First-principles data

Q: What does DFT-r2SCAN give for Ga₅Pd in P2₁/m?
A: The enthalpy of formation is -0.20 eV/atom.

Q: What does DFT-r2SCAN give for AuH₅K₂ in I4mm?
A: The enthalpy of formation is -0.22 eV/atom.

Q: What does r2SCAN+U+rVV10 give for AgBr₃Cu in C2/c?
A: The enthalpy of formation is -0.40 eV/atom.

Q: What does DFT-r2SCAN give for K₂Mg₂O₃ in P2₁/c?
A: The enthalpy of formation is -2.18 eV/atom.

Q: What does DFT-r2SCAN give for Ba₆In₃Mg in P2₁/m?
A: The enthalpy of formation is -0.34 eV/atom.

Task: estimate the DFT-r2SCAN result for F₈Pd₂Ru in C2/m.
Answer: enthalpy of formation -1.64 eV/atom

Task: estimate the DFT-r2SCAN result for Al₃CuNi₄ in P4/mmm.
Answer: enthalpy of formation -0.51 eV/atom

Task: estimate the DFT-r2SCAN result for Ba₂Ga₃Ge₄Zn in P4̄m2.
Answer: enthalpy of formation -0.42 eV/atom

Task: estimate the DFT-r2SCAN result for KPdF5 in C2/c.
Answer: enthalpy of formation -1.98 eV/atom

Task: estimate the DFT-r2SCAN result for BCu₂Pd₆ in Fm3̄m.
Answer: enthalpy of formation -0.15 eV/atom

Task: estimate the DFT-r2SCAN result for Ag₂O₄Y in C2/c.
Answer: enthalpy of formation -1.50 eV/atom

Q: What does DFT-r2SCAN give for Cd₃F₈Tl₂ in C2/m?
A: The enthalpy of formation is -2.26 eV/atom.

Task: estimate the DFT-r2SCAN result for B₂Rh₅Sn in Immm.
Answer: enthalpy of formation -0.36 eV/atom

Q: What does r2SCAN+rVV10 give for FIPu in P4/nmm?
A: The enthalpy of formation is -2.54 eV/atom.

Q: What does r2SCAN+U give for Li2UNbO6 in P21/c?
A: The enthalpy of formation is -2.98 eV/atom.

Q: What does DFT-r2SCAN give for GaLi₂Zn in F4̄3m?
A: The enthalpy of formation is -0.33 eV/atom.

Task: estimate the DFT-r2SCAN result for AgCuSi₂Y in I4̄m2.
Answer: enthalpy of formation -0.49 eV/atom

Task: estimate the DFT-r2SCAN result for Li2CuTaS4 in Pmn21.
Answer: enthalpy of formation -1.12 eV/atom

Q: What does DFT-r2SCAN give for PdRh₂ in P3̄m1?
A: The enthalpy of formation is 0.06 eV/atom.

Task: estimate the DFT-r2SCAN result for Ba5MnN5 in C2/m.
Answer: enthalpy of formation -0.80 eV/atom

Task: estimate the DFT-r2SCAN result for NiIrCu in Cmcm.
Answer: enthalpy of formation 0.08 eV/atom

Task: estimate the DFT-r2SCAN result for Na11Li5Ba14N6 in F-43m.
Answer: enthalpy of formation -0.30 eV/atom

Task: estimate the DFT-r2SCAN result for Ca5Ag2Sn in I4/mcm.
Answer: enthalpy of formation -0.44 eV/atom

Q: What does r2SCAN+rVV10 give for C₇H₁₅NO₃ in P2₁?
A: The enthalpy of formation is -0.36 eV/atom.

Task: estimate the r2SCAN+rVV10 result for C20H20N10NiO2S4 in P-1.
Answer: enthalpy of formation -0.16 eV/atom

Task: estimate the r2SCAN+rVV10 result for Tl3YNp2Se6 in C2/m.
Answer: enthalpy of formation -1.45 eV/atom

Q: What does DFT-r2SCAN give for Al₁₂MnNi in Amm2?
A: The enthalpy of formation is -0.14 eV/atom.

Task: estimate the DFT-r2SCAN result for As₂CaLi₄P₂Yb₂ in Immm.
Answer: enthalpy of formation -1.12 eV/atom

Q: What does DFT-r2SCAN give for NbNi₁₅Sb₄ in P4/mmm?
A: The enthalpy of formation is -0.12 eV/atom.

Task: estimate the DFT-r2SCAN result for Mg₇Rh in R3̄m.
Answer: enthalpy of formation -0.12 eV/atom

Task: estimate the DFT-r2SCAN result for BaCaPt₂ in P6̄m2.
Answer: enthalpy of formation -0.87 eV/atom

Q: What does DFT-r2SCAN give for MnPW in P2₁/m?
A: The enthalpy of formation is -0.29 eV/atom.